monoclinic Sr2Pt2Si3Ge3 (C2)
functional: SevenNet-l3i5 (machine-learned potential)
formation energy: -0.6 eV per atom

rhombohedral Sn3NO4F3 (R3)
functional: DFT (LDA)
remark: doubtful: it includes the strain energy of another functional's geometry
formation energy: -1.5 eV per atom

monoclinic K5AuI3Br (Cm)
functional: PET-OMAD-S (machine-learned potential)
formation energy: -1.3 eV per atom

Rh2Ni4In2BC (I4/mmm)
functional: r2SCAN+rVV10
formation energy: -0.2 eV per atom

fluorite-type SnO2 (Fm-3m)
functional: SevenNet-0 (machine-learned potential)
formation energy: -1.5 eV per atom
experimental value: SnO2 (rutile, P42/mnm): formation enthalpy -138.8 kcal/mol

rhombohedral Hf2V3Cr (R-3m)
functional: DFT-HSE06
formation energy: 0.2 eV per atom

orthorhombic VIr5 (Cmmm)
functional: MACE-MPA-0 (machine-learned potential)
formation energy: -0.3 eV per atom

tetragonal WPtRu (P4/nmm)
functional: LAK
remark: doubtful: it includes the strain energy of another functional's geometry
formation energy: 0.0 eV per atom

monoclinic RbNaGe2H6 (Pm)
functional: PET-OMat-S (machine-learned potential)
remark: doubtful: it relaxed to a cell whose proportions differ from the given one's by over 8%
formation energy: -0.1 eV per atom

SrP (P-6m2)
functional: LAK
remark: doubtful: it includes the strain energy of another functional's geometry
formation energy: -1.2 eV per atom

hexagonal Nb3Te4 (P6_3/m)
functional: r2SCAN+SOC
formation energy: -0.6 eV per atom

hexagonal YZnAs (P-6m2)
functional: DFT-r2SCAN
formation energy: -0.9 eV per atom